First-principles data

Q: What does PBE+D3 give for a sheet of Ga2SeS in P3m1 (3 layers) (remark: doubtful)?
A: The E_vac − E_CBM is 4.07 eV.

Q: What does DFT (PBEsol) give for NbWO4 in Cmmm?
A: The DOS within ~0.2 eV of EF is 0.484 states/eV per atom, the Voigt–Reuss–Hill shear modulus is 125.1 GPa, the polycrystalline Young's modulus (Hill) is 326.4 GPa, the isotropic Poisson ratio (VRH) is 0.305, the isotropic aggregate VP is 7.308 km s⁻¹ and the transverse acoustic velocity vT in polycrystalline form is 3.871 km s⁻¹.

Task: estimate the DFT (PBEsol) result for In on the Co site (In_Co) (6-fold site) in Co3O4 in I4_1/amd (1 of 12 replaced).
Answer: cell parameter a 5.727 Å, lattice constant c 8.074 Å, mean dopant–neighbour distance over the 6 closest atoms 2.122 Å and ΔV_atom/V_atom 4.138 %

Task: estimate the DFT (PBEsol) result for AgNa3O in Pm-3m.
Answer: cell parameter a 4.598 Å, mass per unit volume 3.294 g/cm^3, ⟨dNN⟩ 2.489 Å and average distance between Ag and its 12 nearest neighbours 3.251 Å

Q: What does PBEsol+D3(BJ) give for B on the Ge site (B_Ge) (site 5 of 6) in C2Ge3Si3 in Pmm2 (B doping level: 16.7%) (remark: doubtful: the average over energy may be far from the value at the Fermi level itself, and can even change the other way)?
A: The DOS within ~0.4 eV of EF is 0.160 states/eV per atom.

Q: What does DFT (PBEsol) give for a neutral interstitial H atom (H_i) in GaN (36-atom simulation cell)?
A: The greatest distance moved by any host atom is 0.421 Å.

Q: What does HSE06@PBE give for the (11-20) surface plane of MgO2Zn in P3m1 (8.2 Å slab)?
A: The ionisation energy is 7.21 eV.

Task: estimate the DFT (PBE) result for the (100) surface plane of HfW in Cmmm (6.7 Å slab).
Answer: DOS within ~0.2 eV of EF 1.465 states/eV per atom

Q: What does DFT-LDA give for the (10-10) surface of PtCuSn2 in P-3m1 (14.1 Å film)?
A: The γ_surf is 1.12 J/m².

Task: estimate the DFT (PBE) result for the (110) surface plane of L21 Co2MnTi (6.2 Å slab) (remark: doubtful).
Answer: γ_surf 2.24 J/m²

Q: What does DFT (PBE) give for Al2WMo3 in P2/m?
A: The DOS within ~0.4 eV of EF is 0.641 states/eV per atom.

Q: What does DFT (PBEsol) give for the (010) surface plane of CaCo4Si4Zr in C2/m (3.8 Å slab)?
A: The ⟨dNN⟩ is 2.313 Å, the slab thickness d between the centres of the outermost atoms is 2.483 Å and the smallest interatomic separation is 2.202 Å.